Calculated properties

ZnZrCl6 in P-31c | r2SCAN+rVV10 | density-of-states mass of conduction electrons 3.7 m0 | effective density of states in the conduction band at 300 K 1.8e+20 cm^-3 | energy difference between the first and second conduction bands 0.00 eV | valence-band hole effective mass 5.6 m0 | density-of-states mass m<sub>d</sub>* for holes 14 m0 | N<sub>v</sub> at 300 K 1.3e+21 cm^-3
MgBeSi2P4 in I-4 | r²SCAN | effective mass of electrons in the (001) plane 0.32 m0 | m<sub>e</sub>* along c 0.70 m0
CaMoF6 in C2/m | r2SCAN+U | electron effective mass m* 6.10 m0
K<sub>2</sub>BiInO<sub>4</sub> in P2/m | r²SCAN | closest In–O contact distance 2.23 Å | closest Bi–O contact distance 2.39 Å | closest K–O contact distance 2.69 Å
SrPt<sub>4</sub>Ga<sub>2</sub>Al in R-3m | r²SCAN | Bader partial charge averaged over Sr sites 1.43 e | Bader partial charge averaged over Pt sites -1.26 e | Bader partial charge averaged over Ga sites 0.69 e | Bader partial charge averaged over Al sites 2.24 e
Ba<sub>2</sub>AgZn<sub>3</sub>Ga<sub>4</sub> in P-4m2 | r²SCAN | ρ × λ (worst axis) 23.5 ×10⁻¹⁶ Ω m²
CaMg<sub>2</sub>Pd<sub>2</sub> in I4/mmm | r²SCAN | real part of the dielectric constant at a wavelength of 633 nm -13 | imaginary dielectric function ε<sub>2</sub>(633 nm) 10
MgMnAu<sub>4</sub>Al<sub>2</sub> in R-3m | r²SCAN | modulus of the Mn atomic spin moment with SO coupling 4.08 Bohr magnetons